First-principles data

| formula | functional | W_sep [J/m2] | closest atomic contact across the interface [Å] | interface dipole Δ [eV] |
|---|---|---|---|---|
| orthorhombic RuSb2(110) deposited on cubic GaP(110) | r²SCAN+rVV10 | 0.79 | 2.52 | -0.38 |